Calculated properties

## GdSc3(BO3)4 in R32, #155
DFT (r2SCAN) results
shortest B–O bond length: 1.37 Å
shortest Sc–O bond length: 2.08 Å
shortest Gd–O bond length: 2.40 Å

## Ba2ScPaS6 in P2_1/c, #14
r2SCAN+rVV10 results
m*_DOS (electrons): 15 m0
effective DOS N_c (T = 300 K): 1.4e+21 cm⁻³
gap to the next-higher conduction band: 0.00 eV
m_h: 2.7 m0
hole density-of-states effective mass: 6.2 m0
300 K effective density of valence-band states N_V: 3.9e+20 cm⁻³